Simulation summary

With RPBE on r²SCAN geometries, we obtain for Ge migration by the vacancy mechanism in AuAl2 (space group Fm-3m) (on Al's site, paired with a vacancy of Al) (remark: not checked against measurements; activation energies built on it missed their lab check) a barrier to long-range 3D migration of 0.89 eV and a highest saddle-point energy for solute jumps, relative to the most stable solute–vacancy pair of 0.86 eV. Calculations on SiCl4 on iPr-dad-precovered Ni/Si-terminated NiSi(111) (0.6 iPr-dad/nm²) (1.54 nm² cell, iPr-dad: 1,4-diisopropyl-1,4-diazabutadiene) with RPBE//rev-vdW-DF2 (remark: the same calculation in rev-vdW-DF2 missed its lab check on clean surfaces) yield an adsorption energy E_ads (negative = bound) of 0.23 eV. Calculations on a surface Ti atom (bonded to 3 N, and to O of the adsorbate; level with the adsorbate-free surface's top heavy atom; one of 6 alike) beside reacted RuO4 (split into Ru (on Ti) and 4 × O (on Ti)) on bare TiN(111), ending in Ti (θ = 1.08 nm⁻²) with RPBE ΔSCF on r²SCAN+rVV10 geometries (remark: its lab check passed, but had no case like this; other products may be lower) yield a binding energy offset of the titanium 2p3/2 photoemission peak from the substrate's own peak of -0.29 eV. With PBE0-D3(BJ)/SMD//B3LYP-D4, we obtain for HF-mediated Si–N bond cleavage in the Si(OH)3-NHSi(NH2)3 cluster model of SiN_x in water (associative pathway, 3 additional explicit waters, etchant concentration 1 mol/L) (remark: this method missed its lab check; ωB97M-V's Si-N barriers are far below those from measured etch rates) an overall free-energy barrier ΔG‡ (25 °C, largest climb from the reactants or any earlier minimum) of 56.9 kJ mol⁻¹ and a lg(k/s⁻¹) per bond from Eyring theory at 25 °C and c(etchant) = 1 mol/L of 2.8. Calculations on an ordered monolayer of the amine C6H7N (R-NH2 → RNH2*, R = phenyl) on bare Rh(111) (4.6 molecules per nm², 2 per cell) with rev-vdW-DF2 (remark: not every molecule is bonded to the surface) yield an average number of bonds to the surface of 0.5 per molecule and a N(molecule)–Rh(surface) bond length of 2.15 Å. With RPBE//r²SCAN+rVV10, we obtain for the reaction Cr(hfac)* + 2 F* → Cr vacancy + CrF2(hfac)(g) at a top Cr atom (originally bonded to 5 F) on CrF3(01-12) at its fivefold site (1.27 nm² cell) (remark: not checked against measurements; includes a rearrangement of the surface) an energy cost of releasing the etch product from the surface into the gas phase of 2.93 eV. With r²SCAN ΔSCF on r²SCAN+rVV10 geometries, we obtain for a Ta atom (in C8H24N4Ta; bonded to 4 N, and to O of the surface) of the adsorbed product of the step O-H* + Ta(NMe2)5 → O-Ta(NMe2)4* + HNMe2 on hydroxylated bixbyite In2O3(111), with 3.4 bridging OH per nm² (coverage 0.56 per nm²) (remark: its lab check passed, but had no case like this; its calibration, in a metal, may not carry over; the product may have lower forms; less sure for a transition metal in a compound) a Ta 4f7/2 BE (vs. E_vac of the adsorbate-free surface, one-point calibration to experiment) of 29.37 eV. Calculations on the intermediate in the aqueous cleavage of the Si-C bond of Si(OH)3-CH2F (a cluster model of a low-k film, as made or after a plasma) by HF2⁻ (3 further explicit waters, etchant at 1 mol/L, associative path; at this point: adduct) with ωB97M-V/SMD//B3LYP-D4 yield a Wiberg bond index of the Si–C bond to the leaving group of 0.72, an intrinsic atomic orbital (IAO) charge on the Si center of 1.81 e, a partial charge on the leaving carbon from intrinsic atomic orbital analysis of -0.38 e and a Wiberg bond index of the newly formed Si–F bond of 0.44. Calculations on the reaction Si-O + H2 → Si-H + H-O of one molecule with one Si-O bond in glassy Hf2Si2O5N2 (one bond picked for low E_TS, r = 1.64 Å, attacked Si coordination: 3 O + 1 N, leaving O coordination: 1 Si + 2 Hf at 90°/138° to the bond) with rev-vdW-DF2 on r²SCAN+rVV10 geometries (remark: barely checked against measurements; a learned potential made the glass; other bonds change too; probably about 0.2 eV too low, to judge by coupled cluster on molecules; the search is unsure in glasses with a metal; the attacked bond doesn't fully break) yield an E_TS (vs. free gas + empty glass) of 1.43 eV and a ΔE‡ relative to the molecule's lowest minimum beside the bond of 1.37 eV. Calculations on a Zn atom (bonded to 4 O at 1.93 to 2.10 Å) in amorphous In-Zn-O with In:Zn = 1:3 (defect-free quenched configuration #7) with HSE06 on r²SCAN geometries (remark: such values missed their lab check; a learned potential made the glass) yield a ⁶⁷Zn C_Q of -23.7 MHz. With HSE06 on r²SCAN geometries, we obtain for an H on metal at interstitial H (charge -1) in amorphous In-Ga-Zn oxide (In:Ga:Zn = 2:1:2) (remark: such values missed their lab check, which had only other elements; a learned potential made the glass; some sites aren't minima in HSE06; some sites include a lasting rearrangement of the glass; most sites probably have a lower form) a mean abs(C_Q) of ²H over 8 sites coordinated by 1 In and 1 Zn of 0.055 MHz and an average absolute quadrupolar coupling constant C_Q of H-2, 5 sites bonded to 2 Zn of 0.059 MHz. Calculations on the surface dissociation step TiF4* + * → TiF3* + F* on Si/Ti-terminated Ti5Si3(0001) with optB88-vdW//rev-vdW-DF2 (remark: the same calculation in rev-vdW-DF2 missed its lab check; the program warned about an electronic state; the saddle has no imaginary mode on a rigid slab) yield an energy barrier for the surface reaction from the adsorbed initial state of 0.01 eV. With r²SCAN+rVV10, we obtain for a C atom (bonded to 3 H and C; one of 2 alike) of intact adsorbed AlMe2(OiPr) on bare monoclinic ZrO2(-111) (coverage 0.75 per nm²) a C-H bond distance of 1.09 Å, a length of the C–C bond of 1.52 Å and a height z (z = 0 at the top heavy atom of the adsorbate-free surface) of 2.3 Å. Calculations on gallium-site ruthenium (Ru_Ga) in wurtzite gallium mononitride (charge -1, spin 2, about Cs symmetry, nucleus: N with 3 Ga at 1.89 to 1.91 Å and 1 Ru at 2.16 Å, 2.16 Å from the atom with the most spin) with hybrid DFT (HSE06) (remark: the ground state is unsure) yield a ¹⁴N HFC principal value A_ii (lowest in magnitude) of 3.99 MHz, a ¹⁴N A-tensor eigenvalue of intermediate magnitude of 4.64 MHz, a largest-magnitude principal value of the ¹⁴N hyperfine tensor of 6.72 MHz and a core contribution to A_iso(¹⁴N) of -1.50 MHz. Calculations on Cd on C's site in C (space group Fd-3m) (charge -2) with DFT (r2SCAN) (remark: such values missed their lab check; one k-point can split like atoms by about 0.3 eV) yield a carbon 1s initial-state chemical shift in binding energy, referenced to the perfect lattice and averaged over the 3 atoms in the lower-valued of 2 distinct sets lying 1.9 Å from the centre of the defect of -4.23 eV, a C 1s BE(defective) − BE(pristine), initial state only, single atom, higher-valued of 2 kinds of site at 1.9 Å from the defect centre of -4.16 eV and a mean initial-state C 1s binding energy shift of 12 atoms at 2.6 Å from the defect centre, relative to the pristine crystal of -1.64 eV. With HSE06 on r²SCAN geometries, we obtain for rutile GeO2 (P42/mnm) with Nb/(Nb+Ge) = 4.17% (1.5×10²¹ cm⁻³) (neutral dopants on a regular lattice, r2SCAN cell of the dopant-free crystal, SOC off) (remark: not checked against measurements) a root-mean-square matrix element for electron scattering by dopants, multiplied by the cell volume, at wavevector transfer 0.73 Å⁻¹ and 1.54 eV from the band edge of 26 eV Å³.